Calculated properties

AlAs0.6875P0.3125/In0.625Al0.375P on GaAs(001) | HSE06 + spin-orbit coupling | conduction band offset (second layer relative to the first layer): 0.275 eV | valence band offset (first layer relative to the second layer): -0.020 eV | calculated Eg(first layer): 1.930 eV | calculated Eg(second layer): 2.185 eV
junction between ZnTe and HgxCd1−xSe (x = 0.25), pseudomorphic on ZnTe(001) | HSE06 + spin-orbit coupling | conduction band offset (second layer relative to the first layer): -1.662 eV | valence band offset (first layer relative to the second layer): 0.584 eV | calculated Eg(first layer): 1.989 eV | calculated Eg(second layer): 0.912 eV
LaRh(010)/GeS(100) stack | r2SCAN+rVV10 (remark: this method failed a lab check: work of separation) | work of separation per unit area: 1.53 J/m²
monoclinic MoO2(100)/ScAlN2(100) [wurtzite (11-20)] stack | r2SCAN+rVV10 | minimum atom–atom distance between film and substrate: 2.05 angstrom | potential step due to the interface dipole: 2.12 eV
MgGeAs2(100)/MgSiAs2(100) stack, fit 3 | r2SCAN+rVV10 with dielectric-dependent hybrid r2SCAN band edges (remark: not checked against measurements) | valence band offset (film relative to the substrate): 0.24 eV | conduction band offset (film relative to the substrate): -0.05 eV
HfS2 on GaS | r2SCAN+rVV10 with HSE06 band edges (remark: this method failed a lab check: barrier for holes) | valence band offset (bottom layer relative to the top layer): 0.049 eV
CaTi2O4(010)/SrBiO3(011) stack | r2SCAN+rVV10 | minimum atom–atom distance between film and substrate: 1.86 angstrom | potential step due to the interface dipole: -0.40 eV
ZrS3(001)/BaTe(100) stack | r2SCAN+rVV10 | work of separation per unit area: 0.34 J/m² | minimum atom–atom distance between film and substrate: 3.69 angstrom | potential step due to the interface dipole: 0.36 eV
a-Mg0.6Al0.4O1.2/3C-SiC | r2SCAN meta-GGA (remark: a learned potential made the glass; this method failed its lab check) | volumetric mass density of the gate dielectric: 2.823 g/cm^3 | high-frequency dielectric constant of the insulator: 2.707
V3B2 on Ge(001) | r2SCAN meta-GGA | specific interface energy γi: 1.32 J/m²
BaPd(010)/SrIn2O4(001) stack | r2SCAN+rVV10 (remark: this method failed a lab check: work of separation) | work of separation per unit area: 1.11 J/m²
ZnSe(100) with a TiAl(110) overlayer | r2SCAN+rVV10 with HSE06 band edges (remark: this method failed a lab check: a barrier's change between two metals on one substrate) | electron Schottky barrier: 0.97 eV | hole Schottky barrier: 1.37 eV